Formula  System  Functional  Remark  Result
amorphous SiO2 surface bearing 4.1 OH groups per nm²  reaction O-H* + MoO2Cl2 → O-MoO2Cl* + HCl at a full inhibitor layer of (dimethylamino)trimethylsilane (bound by SiMe3(NMe2) + H* → SiC3H9* + C2H7N; 2.8 per nm²), 1.45 nm² cell, gas at 10 Pa  transition-state theory on rev-vdW-DF2//r2SCAN+rVV10  not checked against measurements; one patch of a glass that a learned potential made; the slab has a lower form; with estimated vibrations  Arrhenius activation energy of the reaction from the adsorbed state (400 °C) 1.23 eV; log10 of the rate constant of the reaction from the adsorbed state in s⁻¹ (400 °C) 2.2; log10 of the reverse rate constant in s⁻¹ (400 °C) 7.8; log10 of the reaction probability per collision (400 °C) -12.5
amorphous Al2O3 surface bearing 7.2 OH groups per nm²  reaction [C2H3O2]* + Mo(PhEt)2 → [C2H3O2]Mo(PhEt)* + PhEt (Mo(PhEt)2 = bis(ethylbenzene)molybdenum) at a full inhibitor layer of acetic acid (bound by AcOH + OH* → C2H3O2* + H2O; 5.4 per nm²), 1.11 nm² cell, gas at 10 Pa  transition-state theory on HSE06-D3(BJ)//r2SCAN+rVV10  not checked against measurements; an unconfirmed saddle; one patch of a glass that a learned potential made; the reference layer relaxed to a lower form; the slab has a lower form; with estimated vibrations  Arrhenius activation energy of the reaction from the adsorbed state (250 °C) 1.55 eV; log10 of the rate constant of the reaction from the adsorbed state in s⁻¹ (250 °C) -2.0; log10 of the reaction probability per collision (250 °C) -14.2
Ru (0001), bare  reaction Ru(EtCp)2 → C14H17Ru* + H* (by C-H scission; Ru(EtCp)2 = bis(ethylcyclopentadienyl)ruthenium) at a full inhibitor layer of hexafluoroacetylacetone (enol) (bound by Hhfac → C5HO2F6* + ½ H2; 2.5 per nm²), 1.57 nm² cell, gas at 10 Pa  transition-state theory on r2SCAN+rVV10  not checked against measurements; the inhibitors move aside, over an unknown barrier; with estimated vibrations  Arrhenius activation energy of the reaction from the adsorbed state (250 °C) 0.63 eV; log10 of the prefactor of the reaction from the adsorbed state in s⁻¹ (250 °C) 12.8; log10 of the rate constant of the reaction from the adsorbed state in s⁻¹ (250 °C) 6.7; log10 of the reverse rate constant in s⁻¹ (250 °C) 5.7; log10 of the reaction probability per collision (250 °C) -5.5
amorphous Si3N4 with 4.3 NH2 and 4.3 NH per nm²  reaction N-H* + WF6 → N-WF5* + HF, 1.16 nm² cell, gas at 10 Pa  transition-state theory on optB88-vdW//r2SCAN+rVV10  r2SCAN+rVV10 missed its lab check on sticking probabilities; its edge-sharing tetrahedra may be unusually reactive; one patch of a glass that a learned potential made; the adsorbed molecule has a nearly broken bond; the saddle may be that of another motion; the slab has a lower form  Arrhenius activation energy of the reaction from the adsorbed state (250 °C) 0.65 eV; log10 of the rate constant of the reaction from the adsorbed state in s⁻¹ (250 °C) 9.6
W (110), bare  reaction SiH2(NEt2)2 → SiH2(NEt2)* + NEt2* (SiH2(NEt2)2 = bis(diethylamino)silane) at a full inhibitor layer of (dimethylamino)trimethylsilane (bound by SiMe3(NMe2) → SiC5H14N* + ½ H2; 2.0 per nm²), 1.48 nm² cell, gas at 10 Pa  transition-state theory on r2SCAN+rVV10  not checked against measurements; from a constrained structure, not a true saddle; other bonds change too; the inhibitors move aside, over an unknown barrier; the top may be a constrained point on the way into the layer; with estimated vibrations  Arrhenius activation energy of the reaction from the adsorbed state (250 °C) 0.22 eV; log10 of the prefactor of the reaction from the adsorbed state in s⁻¹ (250 °C) 11.7; log10 of the rate constant of the reaction from the adsorbed state in s⁻¹ (250 °C) 9.6; log10 of the reverse rate constant in s⁻¹ (250 °C) -3.7; log10 of the reaction probability per collision (250 °C) -4.3
pristine (100) surface of TiN  reaction Mo(NMe2)4 → C8H23MoN4* + H* (by C-H scission, on the surface's metal atoms; Mo(NMe2)4 = tetrakis(dimethylamido)molybdenum) at a full inhibitor layer of acetylacetone (enol) (bound by Hacac → C5H7O2* + ½ H2; 3.4 per nm²), 1.78 nm² cell, gas at 10 Pa  transition-state theory on optB88-vdW//r2SCAN+rVV10  not checked against measurements; from a constrained structure, not a true saddle; its electronic state is in doubt; with estimated vibrations  Arrhenius activation energy of the reaction from the adsorbed state (250 °C) 3.51 eV; log10 of the rate constant of the reaction from the adsorbed state in s⁻¹ (250 °C) -25.8; log10 of the reaction probability per collision (250 °C) -38.4
amorphous Ta2O5 surface bearing 4.7 OH groups per nm²  reaction [C2H5O]* + MoCl5 → Cl* + [C2H5O]MoCl4 at a full inhibitor layer of ethanol (bound by EtOH + OH* → C2H5O* + H2O; 4.7 per nm²), 1.27 nm² cell, gas at 10 Pa  transition-state theory on r2SCAN+rVV10  not checked against measurements; a higher saddle may lie on the way; from a constrained structure, not a true saddle; one patch of a glass that a learned potential made; the products lie above the transition state; the slab has a lower form; the top may be a constrained point on the way into the layer; with estimated vibrations  Arrhenius activation energy of the reaction from the adsorbed state (400 °C) 0.20 eV; log10 of the prefactor of the reaction from the adsorbed state in s⁻¹ (400 °C) 12.2; log10 of the rate constant of the reaction from the adsorbed state in s⁻¹ (400 °C) 10.7; log10 of the reaction probability per collision (400 °C) -2.8
Cu (111), bare  reaction BuCHCH2 → C6H11* + H* (by C-H scission; BuCHCH2 = 1-hexene), 0.88 nm² cell, gas at 10 Pa  transition-state theory on optB88-vdW//r2SCAN+rVV10  r2SCAN+rVV10 missed its lab check on sticking probabilities  Arrhenius activation energy of the reaction from the adsorbed state (250 °C) 0.94 eV; log10 of the rate constant of the reaction from the adsorbed state in s⁻¹ (250 °C) 3.7; log10 of the reverse rate constant in s⁻¹ (250 °C) 7.7; log10 of the reaction probability per collision (250 °C) -7.1
amorphous HfO2 with 6.7 OH per nm²  reaction O-H* + Hf(NMe2)4 → O-Hf(NMe2)3* + HNMe2 (Hf(NMe2)4 = tetrakis(dimethylamido)hafnium) at a full inhibitor layer of hexamethyldisilazane (bound by SiMe3(NHSiMe3) + H* → SiC3H9* + SiC3H11N; 2.5 per nm²), 1.19 nm² cell, gas at 10 Pa  transition-state theory on rev-vdW-DF2//r2SCAN+rVV10  not checked against measurements; one patch of a glass that a learned potential made; the top may be a constrained point on the way into the layer; with estimated vibrations  Arrhenius activation energy of the reaction from the adsorbed state (250 °C) 1.51 eV; log10 of the rate constant of the reaction from the adsorbed state in s⁻¹ (250 °C) -4.7; log10 of the reaction probability per collision (250 °C) -18.3
Mo (110), bare  reaction Ru(tmm)(CO)3 → C7H5O3Ru* + H* (by C-H scission; Ru(tmm)(CO)3 = tricarbonyl(trimethylenemethane)ruthenium) at a full inhibitor layer of butanethiol (bound by BuSH → C4H9S* + ½ H2; 5.9 per nm²), less one molecule per cell,, 1.54 nm² cell, gas at 10 Pa  transition-state theory on rev-vdW-DF2//r2SCAN+rVV10  not checked against measurements; an unconfirmed saddle; with estimated vibrations  Arrhenius activation energy of the reaction from the adsorbed state (250 °C) 0.76 eV; log10 of the rate constant of the reaction from the adsorbed state in s⁻¹ (250 °C) 3.3; log10 of the reverse rate constant in s⁻¹ (250 °C) 6.2; log10 of the reaction probability per collision (250 °C) -12.1
amorphous TiO2 surface bearing 4.1 OH groups per nm²  reaction C5H13O3Si* + H2 → C5H14O3Si + H* at a full inhibitor layer of trimethoxy(propyl)silane (bound by Si(nPr)(OMe)3 + H* → SiC5H13O2* + CH4O; 2.0 per nm²), 1.46 nm² cell, gas at 10 Pa  transition-state theory on r2SCAN+rVV10  this method missed its lab check on layers' densities and losses; one patch of a glass that a learned potential made; with estimated vibrations  Arrhenius activation energy of the reaction from the adsorbed state (250 °C) 1.92 eV; log10 of the prefactor of the reaction from the adsorbed state in s⁻¹ (250 °C) 11.3; log10 of the rate constant of the reaction from the adsorbed state in s⁻¹ (250 °C) -7.2; log10 of the reverse rate constant in s⁻¹ (250 °C) 12.3; Arrhenius activation energy of desorption of the gaseous product (250 °C) 1.02 eV; log10 of the prefactor of desorption of the gaseous product in s⁻¹ (250 °C) 21.8
hydroxylated m-ZrO2(-111) with 4.5 bridging OH/nm²  reaction O-H* + MoO2Cl2 → O-MoO2Cl* + HCl at a full inhibitor layer of butanal (bound by butanal + H* → C4H9O*; 3.0 per nm²), less one molecule per cell,, 1.33 nm² cell, gas at 10 Pa  transition-state theory on optB88-vdW//r2SCAN+rVV10  not checked against measurements; from a constrained structure, not a true saddle; the products lie above the transition state; with estimated vibrations  Arrhenius activation energy of the reaction from the adsorbed state (400 °C) 0.87 eV; log10 of the rate constant of the reaction from the adsorbed state in s⁻¹ (400 °C) 6.7; log10 of the reaction probability per collision (400 °C) 0.0
Cu2O(100) surface bearing 5.6 bridging OH groups per nm², representing the native oxide of copper  reaction RuCp2 → C10H9Ru* + H* (by C-H scission, and then H2O leaves to the gas, taking the surface's OH with it; RuCp2 = bis(cyclopentadienyl)ruthenium), 1.43 nm² cell, gas at 10 Pa  transition-state theory on HSE06-D3(BJ)//r2SCAN+rVV10  r2SCAN+rVV10 missed its lab check on sticking probabilities; a lower path may exist  Arrhenius activation energy of the reaction from the adsorbed state (250 °C) 1.51 eV; log10 of the rate constant of the reaction from the adsorbed state in s⁻¹ (250 °C) -1.8; log10 of the reverse rate constant in s⁻¹ (250 °C) 10.4; log10 of the reaction probability per collision (250 °C) -10.1